Calculated properties

Calculations on monoclinic Nb3ZrN4 (C2/m) with PET-MAD-S 1.6 (machine-learned potential) yield a volume of 11.2 Å³ per atom.